Q: What does r2SCAN give for TiZr$_2$N$_2$ (space group C2/m)?
A: The 4d-projected electron count per Zr site in the occupied bands is 2.7, the occupied Zr 4d band center relative to the Fermi level is -2.95 eV, the 3d-projected electron count per Ti site in the occupied bands is 2.7, the occupied Ti 3d band center relative to the Fermi level is -2.19 eV, the 2p-projected electron count per N site in the occupied bands is 4.1 and the occupied N 2p band center relative to the Fermi level is -5.10 eV.

Task: estimate the r²SCAN+rVV10 result for UMn$_2$K$_3$Se$_6$ (space group C2/m).
Answer: EFG tensor eigenvalue V$_{zz}$ for Mn 0.65 ×10²¹ V/m², Mn-site field-gradient asymmetry parameter 0.02, modulus of the manganese nuclear quadrupole coupling e²Qq/h 5.17 MHz and highest pure quadrupole resonance frequency of manganese 1.55 MHz